GGA-PBEsol run on rock-salt KBr (Fm-3m) finished: heat of formation = -1.85 eV/atom; vs experiment: formation enthalpy -93.7 kcal/mol, or -2.03 eV/atom (NaCl type, 298 K)
PET-OMAD-S (machine-learned potential) run on TaLaCl8 (P2, #3) (remark: doubtful: it includes the strain energy of another functional's geometry) finished: heat of formation = -1.57 eV/atom
GGA-PBE run on Ge5Si9 (Cm) finished: heat of formation = 0.02 eV/atom
MACE-MPA-0 (machine-learned potential) run on BaSrTa2O6 (P4/mmm) finished: heat of formation = -3.00 eV/atom
GGA-PBE run on Pd9FeMn2 (P4/mmm, #123) finished: heat of formation = -0.20 eV/atom
DFT-LDA run on V3HfO8 (P-4m2, #115) (remark: doubtful: it includes the strain energy of another functional's geometry) finished: heat of formation = -2.91 eV/atom
MACE-MPA-0 (machine-learned potential) run on Fe3Co (Pm-3m) finished: heat of formation = 0.09 eV/atom
GGA-PBEsol run on ordered PbS0.4Se0.6 (C2/m, #12) finished: heat of formation = -0.54 eV/atom
PET-OMat-S (machine-learned potential) run on ordered CuS0.625Se0.375 (P3m1, #156) finished: heat of formation = -0.16 eV/atom
AM05 run on Sc2GeHfO7 (Cm, #8) finished: heat of formation = -2.96 eV/atom
GGA-PBEsol run on K2ZrWS6 (P4/mmm) finished: heat of formation = -0.94 eV/atom
GGA-PBE run on Sn8AuNi (C222, #21) finished: heat of formation = -0.04 eV/atom
MACE-MPA-0 (machine-learned potential) run on WTaSe4 (P-6m2, #187) (remark: doubtful: it includes the strain energy of another functional's geometry) finished: heat of formation = -0.68 eV/atom
rSCAN run on rock-salt ZrC (Fm-3m) finished: heat of formation = -1.07 eV/atom; vs experiment: formation enthalpy -197 kJ/mol (cubic)
GGA-PBEsol run on GeSiC (P3m1) finished: heat of formation = 1.18 eV/atom
r²SCAN+D3(BJ) run on Zn2Cd2S3Se (P3m1, #156) (remark: doubtful: it includes the strain energy of another functional's geometry) finished: heat of formation = -0.86 eV/atom